Simulation summary

crystal	space group	case	method	result
CuCd	P4/mmm	on the lattice of PdCd	r2SCAN	mean distance to the nearest neighbour 2.833 Å; mean distance from the Cu site to its 12 nearest neighbours 2.902 Å
cubic Cu3Pt	No. 221	+2.4% uniaxial strain along [001], other dimensions held	PBEsol	mean distance to the nearest neighbour 2.594 Å; shortest distance from Pt to its first shell of neighbours 2.594 Å; longest distance from Pt to its first shell of neighbours 2.625 Å
hexagonal PtBi (platinum monobismuthide)	No. 194	on the lattice of PtSn	PBEsol	mean distance to the nearest neighbour 2.731 Å; mean distance from the Bi site to its 6 nearest neighbours 2.743 Å
cubic Ir2Y	No. 227	on the lattice of YAl2	PBEsol	mean distance to the nearest neighbour 2.919 Å; mean distance from the Ir site to its 6 nearest neighbours 2.760 Å
MgZnO2	P3m1	+4.5% uniaxial strain along [0001], other dimensions held	PBEsol	mean distance to the nearest neighbour 1.999 Å; shortest distance from O to its first shell of neighbours 1.988 Å; longest distance from O to its first shell of neighbours 2.028 Å
cubic YB6 (yttrium hexaboride)	No. 221	on the lattice of LaB6	r2SCAN	mean distance to the nearest neighbour 1.856 Å; mean distance from the Y site to its 24 nearest neighbours 3.051 Å
trigonal SnBeS2	No. 156	on the lattice of BeZnS2	PBEsol	mean distance to the nearest neighbour 2.149 Å; mean distance from the Sn site to its 4 nearest neighbours 2.525 Å
rhombohedral ordered Sc0.5Al0.5N	No. 160	+1.6% uniaxial strain along [1-100], other dimensions held	PBEsol	mean distance to the nearest neighbour 1.955 Å; shortest distance from Al to its first shell of neighbours 1.901 Å; longest distance from Al to its first shell of neighbours 1.991 Å
cubic K2NiF6 (potassium hexafluoronickelate(IV))	No. 225	on the lattice of K2SiF6	r2SCAN	mean distance to the nearest neighbour 2.019 Å; mean distance from the Ni site to its 6 nearest neighbours 1.784 Å
rhombohedral HgSrO2	No. 166	-	PBEsol	mean distance to the nearest neighbour 2.109 Å; lattice constant a 3.825 Å; mean distance from the Sr site to its 6 nearest neighbours 2.510 Å
TiP-type zirconium monoarsenide	-	+3.6% biaxial strain in the (0001) plane, other dimensions held	PBEsol	mean distance to the nearest neighbour 2.740 Å; shortest distance from Zr to its first shell of neighbours 2.706 Å; longest distance from Zr to its first shell of neighbours 2.843 Å
cubic CsSrCl3 (cesium strontium chloride)	No. 221	on the lattice of CsCdCl3	r2SCAN	mean distance to the nearest neighbour 2.848 Å; mean distance from the Sr site to its 6 nearest neighbours 2.630 Å
hexagonal ordered Si0.5Ge0.5	No. 187	-3.6% biaxial strain in the (10-10) plane, other dimensions held	r2SCAN	mean distance to the nearest neighbour 2.318 Å; shortest distance from Si to its first shell of neighbours 2.299 Å; longest distance from Si to its first shell of neighbours 2.357 Å
rhombohedral Ti2Ni3S2	No. 166	on the lattice of Ni3Sn2S2	PBEsol	mean distance to the nearest neighbour 2.342 Å; mean distance from the Ti site to its first shell of neighbours 2.709 Å
cubic MoTa	No. 221	on the lattice of WMo	PBEsol	mean distance to the nearest neighbour 2.722 Å; mean distance from the Ta site to its 8 nearest neighbours 2.722 Å
KYO2	R-3m	on the lattice of KLaO2	PBEsol	mean distance to the nearest neighbour 2.523 Å; mean distance from the Y site to its 6 nearest neighbours 2.389 Å